{"formula": "interstitial H near the interface of Al2O3 on Ge(001)", "case": "0.7 Å into the amorphous Al2O3 from interface 1, the upper (001) face of Ge against Al2O3, bonded to 1 O at charge +1, bonded to 1 O at charge -1", "xc": "HSE06", "remark": "one site in one model; one charge is only metastable; includes a wider rearrangement of the stack; the H stays a proton, with its electrons on the stack's own atoms; its depth differs with its charge; this method missed its lab check; includes rebonding", "vertical charge transition level above the Ge VBM (charge 0 → -1) [eV]": 0.45, "E_relax after vertical transition (0 → -1) [eV]": 1.54, "ΔQ (0/-1) [amu^½ Å]": 20.7}
{"formula": "missing Ge atom close to the GeO2/Ge(001) heterointerface", "case": "Ge side of interface 2, 8.4 Å in, site bound to 4 Ge", "xc": "HSE06", "remark": "one site in one model; one charge is only metastable; not converged with the cell's size; this method missed its lab check", "vertical charge transition level above the Ge VBM (charge -3 → -4) [eV]": 1.04, "E_relax after vertical transition (-3 → -4) [eV]": 0.13, "vertical charge transition level above the Ge VBM (charge -4 → -3) [eV]": 0.84, "E_relax after vertical transition (-4 → -3) [eV]": 0.07, "ΔQ (-3/-4) [amu^½ Å]": 2.3}